Simulation summary

When Li on W's site in W2C in P-31m is calculated with r2SCAN meta-GGA, the net Bader charge of lithium is 0.86 e, the Li site moment, m(Li) is 0 μ_B, the Ω_rel is -1.8 Å^3 and the nearest Li–C separation is 2.08 angstrom. We ran B3LYP-D4/C-PCM on Si–O bond cleavage in Si(OSiH3)F2-OSiH3 (a cluster model of SiO2) by H3PO4 in aqueous solution (associative attack at 1 molar etchant, with 6 more water molecules included explicitly) (remark: this method missed its lab check) and found that its increase in Gibbs energy at 25 °C across the pair of points setting the barrier in ωB97M-V is 59.4 kJ/mol. We ran rev-vdW-DF2 on Al(C2H5)3 on Al/Rh-terminated RhAl(110) with 15.8 preadsorbed Rh atoms per nm² (surface cell area 1.01 nm²) (remark: an adsorbed state may be short-lived; it may split as it lands) and found that its net Bader charge of the adsorbate is 0.90 e, its adsorption-induced work function shift Δφ is -0.94 eV and its ω_max of the adsorbate (harmonic) is 2994 cm⁻¹. When a regular Sn-Al bond with added F near the interface of amorphous Al2O3 on SnO(001) (0.7 angstroms inside the SnO from interface 1) is calculated with r²SCAN+rVV10 (remark: one site in one model; the passivant doesn't stay bonded at the defect; not checked against measurements), the binding energy of F referenced to interstitial F (5.5 Å into SnO), Fermi energy at the VBM of SnO, positive = bound is 1.13 eV, the binding energy of F (positive for bound) referenced to the F interstitial 5.5 Å deep in SnO, EF at midgap of SnO is 1.13 eV and the fluorine binding energy (> 0 if bound) relative to the interstitial 5.5 Å within SnO, EF at the CBM of SnO is 1.13 eV. We ran r2SCAN meta-GGA on O on Se's site next to interstitial H in 2H-WSe2 in P63/mmc (2H polytype, at the measured lattice, charge +1, C3v symmetry, local vibrational mode: the 4th highest of 4, 2-fold degenerate) and found that its deuterium isotopic shift Δν in the harmonic approximation (D substituted for the defect H) is -26.3 cm⁻¹, its H/D wavenumber ratio in the harmonic approximation on deuteration of the defect is 1.070 and its ν_harm(¹⁸O) − ν_harm(¹⁶O) for isotopic substitution of the defect O is -19.2 cm⁻¹. We ran PW6B95-D3(BJ)//ωB97X-D3(BJ) on the gas-phase oxygen transfer IrCl3 + N2O → IrOCl3 + N2 (remark: the same calculation in ωB97M-V missed its lab check on activation energies; strong spin-orbit coupling is left out; a far lower saddle may exist) and found that its activation enthalpy at 298 K relative to the separated reactants on the singlet surface is 86.6 kJ/mol. When an added P atom in orthorhombic nickel monosilicide in Pnma, no. 62 (on a Si site, having kicked out the Si atom) is calculated with r2SCAN meta-GGA (remark: not checked against measurements; a lower pair with a displaced host atom isn't counted), the E_f − E_f,min for P sites, Ni-rich limit bounded by zero native defect formation energy is 3.66 eV, the E_f − E_f,min for P sites, Si-rich limit bounded by zero native defect formation energy is 1.56 eV and the formation energy relative to the most stable P site, at the midpoint of the chemical potential range is 2.61 eV. When AlInTe3 quintuple layer of α-In2Se3 type (Te-In-Te-Al-Te from the top) (ref. polar phase with the 4-coordinated metal on the bottom, AbCaB stacking with both metals 6-coordinated and the central anion centred, fully relaxed lattice) is calculated with r2SCAN meta-GGA (remark: not checked against measurements), the relative energy with respect to the polar structure is 308.88 meV per 5-atom cell. When interstitial F in ferroelectric LiNbO3 in R3c is calculated with r2SCAN meta-GGA (remark: the spin is unsure; a lower state may be missing; this charge state isn't settled), the μ_F in the PAW sphere at defect charge state q = +4 is 0.01 μ_B. When substitutional tin on the tellurium site (Sn_Te) in tellurobismuthite (bismuth telluride) (site 6c, coordination 3 Bi + 2 Te, d_mean = 3.36 Å) is calculated with HSE06 hybrid DFT (remark: a charge may not be stable; unreliable, as a larger cell changes the relaxation energy greatly; this method missed its lab check on levels), the lattice relaxation energy for hole capture by the -1 charge state is 0.42 eV and the average vibrational quantum for hole capture by a center of charge -1 is 6 meV. When substitutional hafnium on the lanthanum site next to substitutional hafnium on the lanthanum site (Hf_La–Hf_La) in A-lanthana (charge -1, spin 1/2, about C1 symmetry, nucleus: Hf with 6 O at 2.10 to 2.17 Å, part of the defect, 3.79 Å from the atom with the most spin) is calculated with PBEsol on HSE06 geometries (remark: this charge is never the stable one; the cell is far too small for this state), the spin density integrated over the atom's Voronoi cell is 0.003 electrons. We ran r2SCAN meta-GGA on substitutional lithium on the iridium site (Li_Ir) in cubic IrAl in Pm-3m, no. 221 and found that its net Bader charge of lithium is 0.82 e, its Li site moment, m(Li) is 0 μ_B, its Ω_rel is -1.5 Å^3, its nearest Li–Al separation is 2.55 angstrom and its nearest Li–Ir separation is 2.99 angstrom. When W on Hf's site next to a vacancy of O in monoclinic HfO2 in P21/c (on the O site with 3 Hf neighbours at a mean 2.08 Å, net spin 3 μB at charge -1 and 2 μB at charge -2) is calculated with r2SCAN meta-GGA (remark: the spin is unsure; such energies were too low in their lab check), the Franck-Condon photoionization energy for electron release from charge -2 is 1.48 eV. When the vapor-phase ligand metathesis of MoF5 with TiCl4 giving MoClF4 and TiCl3F is calculated with collision theory for hard spheres 5 Å across (remark: not checked against measurements; no saddle was found, and the real rate may be far lower), the upper limit to log₁₀ k at 100 °C (high-pressure limit, k in cm³ molecule⁻¹ s⁻¹) is -9.6, the upper limit to log₁₀ k at 200 °C (high-pressure limit, k in cm³ molecule⁻¹ s⁻¹) is -9.6, the upper limit to log₁₀ k at 300 °C (high-pressure limit, k in cm³ molecule⁻¹ s⁻¹) is -9.6 and the upper limit to log₁₀ k at 400 °C (high-pressure limit, k in cm³ molecule⁻¹ s⁻¹) is -9.5. When Zr(CH3O)(MeCp)2 adsorbed on Al-terminated D023-ZrAl3(110) is calculated with r²SCAN+rVV10//rev-vdW-DF2 (remark: the same calculation in rev-vdW-DF2 missed its lab check; some starts fell apart, so it may be short-lived), the E_form using solid Zr and CH4, H2O and H2 gases as references is 10.29 eV. We ran r2SCAN meta-GGA on Si diffusion in fcc Ir along the Σ3 (112) symmetric tilt grain boundary with tilt axis [1-10] (remark: this method missed its lab check; may depend on the cell's width) and found that its activation energy difference relative to bulk diffusion, along the easiest direction is -0.85 eV and its activation enthalpy of s·δ·Dgb relative to volume diffusion, lowest-energy direction is -1.35 eV. When an O atom (bonded to 2 In and 2 Zn; 2.76 Å from the defect) at interstitial H (charge +1; as a hydroxyl; nearest metals Zn at 2.3 Å, Ga at 2.5 Å, Ga at 2.6 Å, Zn at 2.7 Å and Ga at 3.1 Å) in In-Ga-Zn oxide (amorphous, 1:3:6 metal atomic ratio) is calculated with LAK on r²SCAN geometries (remark: such values missed their lab check; a learned potential made the glass), the ¹⁷O quadrupole coupling constant (C_Q) is -2.54 MHz. We ran rev-vdW-DF2 on the band of the O-H stretch of hydrogen-bonded OH bonded to Si (the higher in wavenumber of 2 such; one mode per cell) at the reacting site after the step Ge-O-H* + Hf(NMe2)4 → Ge-O-Hf(NMe2)3* + HNMe2 (earlier: GeCl4 binds at O-H and loses Cl as HCl, then H2O replaces the grafted group's Cl with OH, releasing HCl (three times)) on low-cristobalite SiO2(101) (single-silanol coverage: 4.9 nm⁻²) (cell area 1.6 nm²) (remark: such values missed their lab check in r2SCAN+rVV10; the product may have lower forms) and found that its wave number (harmonic) is 3332 cm⁻¹. We ran CCSD(T)//ωB97X-D3(BJ) on the protolytic elimination of HCl from Hf(OH)Cl3 + H2O to form Hf(OH)2Cl2 in the gas phase (remark: the same calculation in ωB97M-V missed its lab check on transition metals' reaction enthalpies) and found that its enthalpy of reaction at 298 K is 18.3 kJ/mol. We ran HISS on substitutional lead on the zinc site (Pb_Zn) in B4 zinc oxide (M_tot = 1 μ_B at q = +1, M_tot = 0 μ_B at q = 0) (remark: such barriers missed their lab check, and real ones can be far lower) and found that its classical electron capture barrier at charge +1 from the configuration coordinate diagram is 0.13 eV, its Eb (Marcus), electron capture, q = +1 is 0.10 eV, its classical hole capture barrier at charge 0 from the configuration coordinate diagram is 0.35 eV and its Marcus-theory energy barrier to hole capture, initial charge 0 is 0.31 eV. We ran DD-r²SCAN on a hydrogen interstitial next to substitutional sulfur on the arsenic site (H_i–S_As) in CuAu-I ordered InGaAs2 (chemically ordered alloy, most stable configuration at every charge state) (remark: the pair may not be bound; not checked against measurements) and found that its V_rel (q = +2, EF = VBM) is 14.6 Å^3, its relaxation volume for q = +2, EF at the CBM is 46.5 Å^3, its change in formation energy per unit tensile biaxial strain in the (001) plane for charge state +2 with the Fermi level at the valence band maximum is -146 meV/%, its formation energy change per unit tensile strain under uniaxial stress along [100] (tetragonal axes), lowest value over orientations, q = +2, EF at the valence band maximum is -97 meV/% and its strain coefficient of the formation energy (tension positive) for uniaxial loading along [100] of the tetragonal cell with free lateral relaxation, most positive over orientations, charge +2, Fermi level at EV is -47 meV/%. When the reaction Rh(CH2CHCHCH2)(Cp)* → Rh(CH2CHCHCH2)* + (Cp)* on Rh(111) precovered with 1.9 (Cp) per nm² (surface cell area 1.57 nm²) is calculated with optB88-vdW//rev-vdW-DF2 (remark: the same calculation in rev-vdW-DF2 missed its lab check on clean surfaces' barriers; an adsorbate's ring lies on the surface, and has nearly left its metal; an adsorbed state may be short-lived; no saddle, as the path falls straight to the products), the energy of the highest point on the proposed path relative to the adsorbed reactant is 0.01 eV. When the reaction Ti(CH3)(NH3)Cp2* → Ti(NH3)Cp2* + CH3* on N/Ti-terminated TiN(100) is calculated with RPBE//rev-vdW-DF2 (remark: only an estimate, as no saddle converged; the top lies below the separated reactants or products), the activation barrier relative to the adsorbed reactant is 0.55 eV. When a fluorine interstitial next to substitutional aluminum on the silicon site (F_i–Al_Si) in 4H-silicon carbide in P63mc, no. 186 (h configuration on the Si sublattice, M(q = -1) = 1 μ_B, M(q = -2) = 0 μ_B) is calculated with r2SCAN meta-GGA (remark: one charge is never the lowest (negative U); the pair isn't bound at some charges; this method missed its lab check), the E(-/2-) - E_VBM is 0.77 eV and the E_CBM - E(-/2-) is 1.83 eV.